Task: estimate the r2SCAN result for a Ga atom (neighbours O at 1.84, 1.84 and 1.94 Å; H at 1.54 Å; nearest metal Ga at 3.04 Å; 1.54 Å from the defect) at an O vacancy holding two H (charge 0; as two H on metals; the missing O was bonded to 2 In and 1 Ga; nearest metals In at 2.0 Å, Ga at 2.0 Å, In at 2.9 Å, Ga at 3.6 Å and Ga at 3.9 Å) in InGaZnO₄ in the amorphous phase (remark: not checked against measurements; a learned potential made the glass; includes a lasting rearrangement of the glass; with the core hole its sign may differ).
Answer: initial-state Ga 1s core-level binding energy shift relative to the Ga average in the defect-free film -0.21 eV and Ga 1s binding energy shift in the initial-state approximation, relative to the same atom without the defect -0.19 eV